Simulation summary

Formula, Space group, Theory, Result
Tl2V5O13, I4mm, r2SCAN+U, principal component of the electric field gradient at the thallium site -2.92 ×10²¹ V/m²; (Vxx − Vyy)/Vzz at the Tl site 0.46
CoLiPO4, "C2/c, no. 15", r2SCAN+U, principal component of the electric field gradient at the lithium site -0.23 ×10²¹ V/m²; (Vxx − Vyy)/Vzz at the Li site 0.05; absolute value of the nuclear quadrupole coupling constant of lithium 0.226 MHz; maximum lithium nuclear quadrupole resonance (NQR) frequency 0.113 MHz; principal component of the electric field gradient at the cobalt site -8.35 ×10²¹ V/m²; (Vxx − Vyy)/Vzz at the Co site 1
Ca4AsBr5, "C2/m, no. 12", r2SCAN+rVV10, principal component of the electric field gradient at the arsenic site 1.12 ×10²¹ V/m²; (Vxx − Vyy)/Vzz at the As site 0.68; absolute value of the nuclear quadrupole coupling constant of arsenic 8.46 MHz; maximum arsenic nuclear quadrupole resonance (NQR) frequency 4.55 MHz
ZnInSb2, I-42d, r2SCAN+rVV10, principal component of the electric field gradient at the zinc site -0.76 ×10²¹ V/m²; (Vxx − Vyy)/Vzz at the Zn site 0.00; absolute value of the nuclear quadrupole coupling constant of zinc 2.23 MHz; maximum zinc nuclear quadrupole resonance (NQR) frequency 0.670 MHz; principal component of the electric field gradient at the indium site 0.23 ×10²¹ V/m²; (Vxx − Vyy)/Vzz at the In site 0.00
AcCa2TlTe4, "P2/m, no. 10", r2SCAN+rVV10, principal component of the electric field gradient at the thallium site 1.58 ×10²¹ V/m²; (Vxx − Vyy)/Vzz at the Tl site 0.45; principal component of the electric field gradient at the actinium site -9.03 ×10²¹ V/m²; (Vxx − Vyy)/Vzz at the Ac site 0.10
C12H10N2PtS2, "C2/c, no. 15", r2SCAN+rVV10, principal component of the electric field gradient at the nitrogen site -3.90 ×10²¹ V/m²; (Vxx − Vyy)/Vzz at the N site 0.16; absolute value of the nuclear quadrupole coupling constant of nitrogen 1.93 MHz; maximum nitrogen nuclear quadrupole resonance (NQR) frequency 1.52 MHz; principal component of the electric field gradient at the sulfur site 15.2 ×10²¹ V/m²; (Vxx − Vyy)/Vzz at the S site 0.56
Zr(SeO3)2, P21/c, DFT-r2SCAN, principal component of the electric field gradient at the zirconium site 2.24 ×10²¹ V/m²; (Vxx − Vyy)/Vzz at the Zr site 0.89; absolute value of the nuclear quadrupole coupling constant of zirconium 9.54 MHz; maximum zirconium nuclear quadrupole resonance (NQR) frequency 2.57 MHz; principal component of the electric field gradient at the selenium site -36.0 ×10²¹ V/m²; (Vxx − Vyy)/Vzz at the Se site 0.07
C11H11ClO3, P21, r2SCAN+rVV10, principal component of the electric field gradient at the chlorine site 35.2 ×10²¹ V/m²; (Vxx − Vyy)/Vzz at the Cl site 0.13; absolute value of the nuclear quadrupole coupling constant of chlorine 69.6 MHz; maximum chlorine nuclear quadrupole resonance (NQR) frequency 34.9 MHz